the gas-phase reaction TeH(iPr) → Te + C3H8 / ωB97M-V//PBE0-D3(BJ) (remark: not checked against measurements; the products need a change of spin) / ΔH^‡(298 K), single step 156.5 kJ/mol / activation Gibbs energy ΔG‡ at 298 K and 1 bar for a single step 158 kJ/mol / activation Gibbs energy ΔG‡ at 500 K and 1 bar for a single step 160 kJ/mol / activation Gibbs energy ΔG‡ at 700 K and 1 bar for a single step 162 kJ/mol
O at the 70° (10 -6 -4 1)/(8 -6 -2 -9) asymmetric GB in hcp Ru, lowest-energy configuration found, 3.97 solute atoms/nm² / PBEsol + Landauer transport (remark: the same calculation in r2SCAN missed its lab check on pure metals' clean boundaries; the solute changed the boundary's structure; a lower structure may exist) / increase in resistance-area product over the clean boundary 0.115 fΩ m² / resistance-area product 0.877 fΩ m² / mean electron reflectance with the (10 -6 -4 1) grain as the incident side 55.2 % / mean electron reflectance with the (8 -6 -2 -9) grain as the incident side 60.7 % / Landauer conductance per unit area 0.6605 ×10¹⁵ S/m²
amorphous SiO2 with 4.1 OH per nm², etch step (*O)3SiF + HF(g) + H2O(g) → (*O)2SiF2 + *OH + H2O(g) (HF breaking the Si-O back bond, with H2O as the proton's relay), at a site where one Si atom starts bonded to F at 1.59, O at 1.60, O at 1.62, O at 1.63 Å, 1.45 nm² cell / r²SCAN+rVV10 (remark: this method missed its lab check on barriers; a higher saddle may lie on the way; one patch of a glass that a learned potential made; one site of one small amorphous model; the reference surface relaxed to a lower form; the surface is metastable, as it has a lower form) / activation energy from the adsorbed state 0.65 eV / energy of the TS referenced to the separated reactants -0.70 eV / activation energy of the reverse reaction, measured from the adsorbed products 1.06 eV
the gas-phase dissociative electron attachment e⁻ + SeOCl → SeO + Cl⁻ / CCSD(T)//ωB97X-D3(BJ) (remark: not checked against measurements) / thermodynamic threshold energy at 0 K -1.29 eV
clean (110) surface of tungsten, tetrakis(dimethylamido)hafnium adsorbed on a full inhibitor layer of C6H6 (bound by C6H6 → C6H5* + ½ H2; 2.7 per nm²), 1.48 nm² surface unit cell / transition-state theory on rev-vdW-DF2//r²SCAN+rVV10 (remark: not checked against measurements; with estimated vibrations) / Arrhenius activation energy of molecular desorption at 250 °C 0.68 eV / log10 k_des (k_des in s⁻¹) for desorption of the intact molecule at 150 °C 11.0 / log10 k_des (k_des in s⁻¹) for desorption of the intact molecule at 250 °C 12.6
surface-bound CH3 on IrSi (011) in the b < a < c axis setting, Si-terminated / detailed balance with unit sticking on optB88-vdW//rev-vdW-DF2 (remark: the same calculation in rev-vdW-DF2 missed its lab check on binding energies) / log10 of the thermal desorption rate constant k_des in s⁻¹ at 200 °C -10.8 / log10 of the thermal desorption rate constant k_des in s⁻¹ at 300 °C -6.2 / log10 of the thermal desorption rate constant k_des in s⁻¹ at 400 °C -2.9
β-Si3N4(0001) with 6.0 OH and 6.0 NH per nm², carrying the product of O-H* + Ru(EtCp)2 → O-Ru(EtCp)* + EtCpH, reaction Ru(EtCp)* + H2 → RuH(EtCp)* + H* (with that H on an atom that held the fragment), 1.50 nm² surface unit cell / r²SCAN+rVV10 (remark: not checked against measurements; the slab has a lower form) / transition-state energy referenced to the reactants at infinite separation 0.54 eV / ΔE, separated reactants → adsorbed products -0.08 eV
BP (space group F-43m), Si on B's site at the coherent twin boundary on (111), a rotation twin, charge +1, relative to its site in the bulk on the polar fault's lower-energy side / r²SCAN (VASP) (remark: not checked against measurements; uncertain by about 0.005 eV from the potential step across the fault) / site energy at 1.0 Å from the fault center toward the anion face (hexagonal stacking) -0.050 eV / relative energy of the site with local cubic stacking 1.6 Å from the fault midplane on the cation-face side 0.003 eV / site energy E_site in cubic (ABC) stacking at a distance of 3.6 Å from the central plane of the fault in the anion-face direction -0.004 eV / relative energy of the site with local cubic stacking 4.3 Å from the fault midplane on the cation-face side 0.045 eV / relative energy of the site with local cubic stacking 6.9 Å from the fault midplane on the cation-face side 0.045 eV
(121)-oriented twin boundary within monoclinic HfO2 / r²SCAN / nearest-neighbour Hf–Hf distance 2.94 angstrom / d_min(Hf-O) 1.97 angstrom / nearest-neighbour O–O distance 2.44 angstrom
CH3NHCCH2 adsorbed on the Co(0001) surface / rev-vdW-DF2 (remark: this method missed its lab check) / formation energy relative to CH4(g), NH3(g) and H2(g) 2.61 eV
H-terminated 4H-SiC(0001) (one H per surface Si atom), reaction Si-H* + MoO2Cl2 → Si-(MoO2Cl2·H)*, 0.98 nm² supercell, gas pressure 10 Pa / transition-state theory on r²SCAN+rVV10 (remark: this method missed its lab check on sticking probabilities; on the hexagonally stacked one of this polytype's two terraces; the product can fall back, so it assumes a further step that takes 1 s) / lg(r_net / s⁻¹) per site, competing pathways excluded, T = 150 °C -11.1 / lg(r_net / s⁻¹) per site, competing pathways excluded, T = 250 °C -9.1 / lg(r_net / s⁻¹) per site, competing pathways excluded, T = 350 °C -8.0 / lg(r_net / s⁻¹) per site, competing pathways excluded, T = 450 °C -8.5
gaseous TiCl4(CO), name: carbonyltetrachlorotitanium / binary-encounter-Bethe (BEB) theory on Hartree-Fock orbitals with an ωB97M-V threshold (remark: not checked against measurements; Hartree-Fock's electronic state may differ from DFT's) / total electron ionization cross section at 12 eV 0.115 Å² / total electron ionization cross section at 15 eV 1.37 Å² / total electron ionization cross section at 20 eV 5.40 Å² / total electron ionization cross section at 30 eV 11.1 Å² / total electron ionization cross section at 50 eV 15.9 Å² / total electron ionization cross section at 70 eV 17.0 Å²